We ran TM on TaP in Cmcm and found that its density of states within about 0.2 eV of the Fermi energy is 0.465 states/eV per atom and its average Fermi velocity is 4.790 10⁵ m/s.
We ran optB86b-vdW on Nb$_4$Mo$_3$Ni$_2$ intermetallic in P$\bar{3}$m1 (uniaxial strain ε = -0.75% along [1$\bar{1}$00]) and found that its density of states within about 0.2 eV of the Fermi energy is 1.127 states/eV per atom.
When lanthanum zinc nitride (La$_3$ZnN) in P4/mmm is calculated with HSE06, the computed bandgap is 0.00 eV.
We ran LDA+U on SrCaFeGeO6 in F-43m and found that its density of states within about 0.2 eV of the Fermi energy is 0.373 states/eV per atom, its spin polarization around the Fermi energy is 35.19 % and its maximum local spin moment is 3.797 μ_B.
We ran OFR2 on IrGeTe$_4$ in P2/m and found that its computed bandgap is 0.00 eV.
We ran HSE06 on LiC$_2$S$_2$ in C2/m and found that its computed min. direct gap is 2.095 eV and its directionally averaged hole effective mass (harmonic mean) is 0.838 m0.
We ran rVV10 on titanium vanadium molybdenum selenide (Ti$_2$VMoSe$_8$) in Cm and found that its cell volume per atom is 21.9 Å³ per atom.
We ran GFN1-xTB (tight binding) on ZrTi$_6$C$_2$N$_5$ in Cm (uniaxial strain ε = -3% along [010]) and found that its E(ε) − E(0) is 9.264 meV/atom and its σ (uniaxial, tension positive) is -11.37 GPa.
We ran r²SCAN on Mg$_3$NbAu$_4$ intermetallic in P4/mmm and found that its compression modulus is 111 GPa.
When Ti4RuFe3 in I4/mmm (I4/mmm order with 42% unlike pairs) is calculated with PBEsol, the density of states within about 0.4 eV of the Fermi energy is 0.469 states/eV per atom and the total-energy difference E − E(ordered P4/mmm) is 2.073 meV/atom.
We ran HSE06 on InB2P3 in P63/m (remark: doubtful: it includes the strain energy of another functional's geometry) and found that its formation energy from the elements is 0.16 eV per atom.
We ran optB86b-vdW on lutetium copper sulfide (LuCu$_6$S$_8$) in Fm$\bar{3}$m (remark: doubtful: it includes the strain energy of another functional's geometry) and found that its formation energy from the elements is -0.43 eV per atom.
When manganese boride (MnB$_4$) in Immm (uud state) is calculated with BEEF-vdW (remark: doubtful: it includes the strain energy of another functional's geometry), the energy relative to the ferromagnetically initialized state is -7.056 meV per Mn atom.
We ran r²SCAN on YTiMoIr$_2$ intermetallic in I$\bar{4}$m2 and found that its formation energy from the elements is -0.67 eV per atom.
We ran MACE-MPA-0 (machine-learned potential) on CsErSe2 in R-3m and found that its cell volume per atom is 32.7 Å³ per atom.
We ran PBEsol on Co$_2$AgCu$_2$In intermetallic in P3m1 and found that its density of states within about 0.2 eV of the Fermi energy is 1.103 states/eV per atom, its spin polarization around the Fermi energy is -63.48 % and its maximum local spin moment is 1.121 μ_B.